Calculated properties

Calculations on an α-In2Se3-type Ga2Se2Te monolayer ordered Se-Ga-Te-Ga-Se upward (in a form that is polar, but stacked as AbBaC, on the polar form's lattice) with LDA (remark: not checked against measurements; rough, as the gap is nearly or fully closed; the gap closes away from the polar form, so it's sensitive to the k-mesh; the polar form is unstable) yield a total energy minus that of the polar structure of 0.47 meV per 5-atom cell.
Calculations on a nearest-neighbor C_N–Be_Al pair in wurtzite aluminium nitride (charge +1, spin 1/2, about Cs symmetry, nucleus: Al with 4 N at 1.87 to 2.02 Å, 3.0 Å from the atom with the most spin, mean of 2 alike) with r2SCAN on HSE06 geometries (remark: this charge is never the stable one; the isotropic part lacks core polarization) yield a ²⁷Al Fermi contact coupling A_iso of 34.1 MHz and a ²⁷Al anisotropic hyperfine constant b (A∥ = a + 2b) of 3.75 MHz.
With LAK on r2SCAN geometries, we obtain for an O atom (bonded to 3 Ga; 2.91 Å from the defect) at an O vacancy (charge +2; the missing O was bonded to 2 Ga and 1 Zn; nearest metals Zn at 1.7 Å, Ga at 2.2 Å, Ga at 2.6 Å, Ga at 3.1 Å and Zn at 3.1 Å) in amorphous Ga-Zn mixed oxide with a molar Ga-to-Zn ratio of 2:1 (remark: such values missed their lab check; a learned potential made the glass; includes a lasting rearrangement of the glass; the sign means little, as η is near 1) a ¹⁷O NMR quadrupolar coupling parameter C_Q of 5.08 MHz.
Calculations on Cu impurity at the bcc W Σ5 (310)[001] symmetric tilt GB (substituted for W, areal solute concentration 6.3 atoms/nm²) with LAK + Landauer transport (remark: the same calculation in r2SCAN missed its lab check on pure metals' clean boundaries; the solute changed the boundary's structure; the functionals differ widely on the added resistance; may not be converged) yield a ΔRA relative to the clean boundary of 0.2 fΩ m², a RA of 1.48 fΩ m², a mean electron reflection probability of 53.1 % and an area-normalized Landauer conductance of 0.3589 ×10¹⁵ S/m².
With LAK on r2SCAN geometries, we obtain for an In atom (bonded to 5 O; to 6 O without the defect; 2.33 Å from the defect) at an O vacancy holding two H (charge +2; as one H on metal and a hydroxyl; the missing O was bonded to 2 In and 2 Ga; nearest metals Ga at 1.7 Å, In at 2.3 Å, In at 2.4 Å, Ga at 2.6 Å and In at 3.5 Å) in amorphous phase of In-Ga-Zn-O with 3:2:1 cation stoichiometry (remark: such values missed their lab check, which had only other elements; a learned potential made the glass) a ¹¹⁵In quadrupole coupling C_Q (eQV_zz/h) of -208 MHz.
Calculations on an O atom (neighbours Ga at 1.82 Å (which has 4 O), Ga at 1.85 Å (4 O), Zn at 1.97 Å (4 O)) in amorphous phase of In-Ga-Zn-O with 1:2:1 cation stoichiometry (pristine, quenched model 5) with r2SCAN ΔSCF (remark: not checked against measurements; a learned potential made the glass) yield an O 1s core-level shift (CLS) from the mean O binding energy in the pristine film of 0.01 eV.
With r2SCAN+rVV10//rev-vdW-DF2, we obtain for Al(CH3)3Br* + ZrBr3* → Al(CH3)2Br* + Zr(CH3)Br3* on the Al-terminated (110) surface of D0₂₃ ZrAl3 (remark: the same calculation in rev-vdW-DF2 missed its lab check; the saddle is only one stage's, and another may be higher; DFT didn't follow the whole path) a ΔE‡ from the separately adsorbed reactants of 0.12 eV.
Calculations on neutral Si–N bond hydrolysis in SiF3–NHBH2 (SiBN cluster model) in water (+3 explicit H2O, pure H2O, associative) with ωB97M-V/C-PCM//B3LYP-D4 (remark: this method missed its lab check; in ωB97M-V/SMD it lies below a neighboring minimum, so is no barrier from that side) yield a G_rel of the 3rd TS (Si-N bond-breaking step, T = 25 °C, zero at isolated reactants) of 16.5 kJ/mol.
With transition-state theory on HSE06-D3(BJ)//r2SCAN+rVV10 with a CCSD(T) cluster correction, we obtain for the etch step (*O)SiF3 + Cl(g) → *O• + SiClF3(g) (Cl• breaking the last Si-O back bond, from the Si side; once the site has reacted with 2 HF) on amorphous SiO2 surface with an F coverage of 4.1 nm⁻² (site with one Si atom initially bonded to three F (1.56, 1.57, 1.57 Å) and one O (1.60 Å), 1.45 nm² surface cell) (remark: this method missed its lab check on barriers; one patch of a glass that a learned potential made; one site of one small amorphous model; semilocal DFT tends to lower or remove radicals' barriers; the products lie above the transition state; the surface is metastable, as it has a lower form; without the halogen atom's spin-orbit coupling) a common logarithm of the reaction frequency per free site in s⁻¹ at 25 °C, gas supplied at 1 Torr of -25.3, a common logarithm of the reaction frequency per free site in s⁻¹ at 250 °C, gas supplied at 1 Torr of -12.7 and a common logarithm of the reaction frequency per free site in s⁻¹ at 600 °C, gas supplied at 1 Torr of -6.0.
Calculations on a nearest-neighbor V_O–V_O pair in baddeleyite-type hafnium(IV) oxide (O sites with 4 Hf ligands, mean bond length 2.20 Å, and 4 Hf ligands, mean bond length 2.20 Å, net spin moment 0 μB when the charge is 0 and 1 μB when it is -1, metastable geometry at charge 0) with HISS (remark: this method missed its lab check) yield a charge-state transition level (0/1−) referenced to the VBM of 5.60 eV and a charge-state transition level (0/1−) under the CBM of 0.98 eV.
Calculations on Ru-for-Co substitution at the Σ9 (221)[1-10] STGB of fluorite-structured CoSi2 (solute coverage 0.79 atoms/nm²) with r2SCAN yield a smallest distance between an ruthenium atom and any silicon atom of 2.35 Å, a smallest distance between an ruthenium atom and any cobalt atom of 2.72 Å, a Ru solute Bader net charge of -1.20 e and a normal expansion relative to the clean grain boundary of 0.01 Å.
Calculations on a Ga atom (with a share of the trapped electrons; neighbours O at 1.84, 1.89 and 1.91 Å; nearest metal In at 2.70 Å; 1.37 Å from the defect) at an O vacancy with one H 3.8 Å away (charge -1; as H on metal; the missing O was bonded to 3 Ga; the metals nearest to the vacant site are Ga at 1.4 Å, In at 2.1 Å, Zn at 2.4 Å, Ga at 3.3 Å and Ga at 3.4 Å) in amorphous phase of In-Ga-Zn-O with 1:3:2 cation stoichiometry with r2SCAN ΔSCF (remark: not checked against measurements; a learned potential made the glass; metals trap two of the electrons, and in HSE06 such forms are almost never as stable as charge +1; without the cell's charged background, about 0.2 eV higher per unit of positive charge) yield a Ga 2p core-level shift (CLS) from the mean Ga binding energy in the pristine film of -0.62 eV.
With optB86b-vdW on r2SCAN geometries, we obtain for dissolved Na in MoP [P-6m2] (rich limits set by the pure elements or spontaneous vacancies, ignoring other compounds) (remark: not checked against measurements) an equilibrium activation energy for diffusion by the interstitial mechanism, relative to its most stable site (Mo-rich limit) of 5.72 eV and an equilibrium activation energy for diffusion by the interstitial mechanism, relative to its most stable site (P-rich limit) of 7.09 eV.
With harmonic transition-state theory on rev-vdW-DF2, we obtain for the elementary step Cu(CH3CH(CH2)CH3)* → Cu* + CH3CH(CH2)CH3* on θ-CuAl2(101) with Al/Cu termination (remark: this method missed its lab check on barriers; the surface itself rearranges; only an estimate, as no saddle converged) a log10 of the reverse rate constant in s⁻¹ at 300 °C, per site at unit coverages of 10.1.
With r2SCAN, we obtain for an O atom (bonded to 2 In and 1 Ga at 1.85 to 2.12 Å) in amorphous In-Ga mixed oxide with a molar In-to-Ga ratio of 2:1 (pristine, quenched model 5) (remark: such values missed their lab check; a learned potential made the glass) a ¹⁷O NMR quadrupolar coupling parameter C_Q of 5.56 MHz and a quadrupolar asymmetry parameter ηQ of 0.22.
With G0W0@ωB97X-D3(BJ)//ωB97X-D3(BJ), we obtain for gaseous Hf(EtCp) (name: (ethylcyclopentadienyl)hafnium) (remark: not checked against measurements) a negative of the energy of occupied level 1 relative to vacuum, counted from the highest, degenerate levels grouped of 5.9 eV, a negative of the energy of occupied level 2 relative to vacuum, counted from the highest, degenerate levels grouped of 5.9 eV, a negative of the energy of occupied level 3 relative to vacuum, counted from the highest, degenerate levels grouped of 6.3 eV, a negative of the energy of occupied level 4 relative to vacuum, counted from the highest, degenerate levels grouped of 9.1 eV, a negative of the energy of occupied level 5 relative to vacuum, counted from the highest, degenerate levels grouped of 9.3 eV and a negative of the energy of occupied level 6 relative to vacuum, counted from the highest, degenerate levels grouped of 12.5 eV.